{"formula": "Y5Ga2Al", "sg": "I4/mcm", "xc": "r2SCAN", "magnetic moment [μ_B/atom]": 0.11}
{"formula": "CeCo2Ge2", "sg": "I4/mmm", "xc": "r2SCAN", "magnetic moment [μ_B/atom]": 0.20}
{"formula": "Fe2VGe", "sg": "Fm-3m", "xc": "r2SCAN", "magnetic moment [μ_B/atom]": 0.00}
{"formula": "Ba12Pd6Sb", "sg": "Im-3", "xc": "r2SCAN", "magnetic moment [μ_B/atom]": 0.05}